Simulation summary

At the r²SCAN level, bromine-doped In₂O₃ (Ia-3) containing 4.8×10²⁰ cm⁻³ of substitutional Br_O (1.04% of that sublattice) (periodic array of neutral dopants, at the undoped r2SCAN lattice, site symmetry 1) (remark: not checked against measurements) shows a mean nearest-neighbor distance of Br of 2.586 Å, a shortest nearest-neighbor distance of Br of 2.470 Å, a longest nearest-neighbor distance of Br of 2.709 Å, a displacement of Br from the lattice site of 0.38 Å and a mean nearest-neighbor distance of the replaced atom in the undoped host of 2.188 Å.